First-principles data

At the DFT-PBEsol level, GaSc4N5 in R-3m, #166 (remark: doubtful) shows a mean electronic dielectric constant ε_∞ of 10.90, a direction-averaged lattice contribution to the thermal conductivity at 300 K of 10.96 W/(m·K), a lattice thermal conductivity perpendicular to the c axis at 300 K of 13.40 W/(m·K), a c-axis lattice thermal conductivity at 300 K of 6.073 W/(m·K), an isotopically pure lattice thermal conductivity κ_pure at 300 K, averaged over x, y and z of 10.99 W/(m·K) and a n_∞ (orientational average) of 3.302.
According to DFT-PBEsol, Mg4SiGeO8 in P3m1, #156 (remark: without LO-TO splitting) has an ω_max(Γ) of 927 1/cm.
According to TASK, Lu3LaTe4F4 in Imm2, #44 has a computed E_g (direct) of 1.871 eV.
According to DFT-HSE06, Heusler AlCo2Nb (+1.6% biaxial strain in the (001) plane, other dimensions held) (remark: without LO-TO splitting) has an ω_max(Γ) of 305 1/cm.
According to rVV10, Bi2CaO4 in R-3m, #166 has a c44 of -0.24 GPa.
According to MVS, As2STeSe in P2/m has a m_h* (harmonic average over directions) of 0.241 mₑ.
According to DFT-PBEsol, CdZnBe2Se4 in Pc, #7 (remark: without LO-TO splitting) has an ω_max(Γ) of 513 1/cm.
According to DFT-PBEsol, ZrHf7O4 in Cm, #8 has an average DOS within approximately ±0.4 eV of the Fermi level of 0.386 states/eV per atom, a Hill shear modulus of 114.7 GPa, an E_Hill of 284.1 GPa, a maximum zone-centre phonon frequency ω_max of the modelled cell of 453.1 1/cm, an E_mix (ref. Zr2O and Hf2O, both Pnnm) of 0.569 meV atom⁻¹ and a Poisson's ratio ν_H in the Hill approximation of 0.239.
According to DFT-HSE06, AuNi2MgN in P4/mmm, #123 has an average DOS within approximately ±0.2 eV of the Fermi level of 0.387 states/eV per atom.
At the DFT-r2SCAN level, Zn2Hg2BeTe5 in R3m, #160 shows a heat of formation of -0.34 eV atom⁻¹.
According to vdW-DF2, Sn3Si2C3 in Fmm2 has an atomic volume of 20.3 Å³/atom.
According to rVV10, ZrHfS4 in P2/m, #10 (-3% uniaxial strain along [010], other dimensions held) (remark: without LO-TO splitting) has an ω_max(Γ) of 337 1/cm.
According to RPA@r²SCAN, PdBe2O4 in Cmmm, #65 has a heat of formation of -1.39 eV atom⁻¹.
According to PET-OMAD-S (machine-learned potential), Zr3Hf in Pmm2, #25 has a softest optical mode frequency at q = 0 (negative if unstable) of 68.00 1/cm.
At the DFT-PBEsol level, Cd4S2SeTe in I-4, #82 shows an atomic volume of 27.7 Å³/atom.
According to r²SCAN0, Ge5Si in P3m1 (+1.6% uniaxial strain along [0001], other dimensions held) (remark: doubtful: the run may have ended in a false, metastable or unconverged electronic or spin state) has a computed E_g (direct) of 1.856 eV.